Formula & System & Functional & Rise of the Br (at 17.17 fs) [Å] & Rise of the Br (at 37.62 fs) [Å] & Rise of the Br (at 62.57 fs) [Å] & Rise of the Br (at 88.28 fs) [Å] & Rise of the Br (at 124.07 fs) [Å] \\
\hline
initially clean Ru(0001) with 1.3 Br atoms added per nm² & recoil ejection of Br from the surface, kick along the outward normal to the Br atom, which has 3 Br-Ru bonds to the surface and is outermost, 0.76 nm² cell at 0 K, one trajectory after a recoil of 3.94 eV & r²SCAN molecular dynamics & 0.51 & 1.05 & 1.58 & 2.02 & 2.52 \\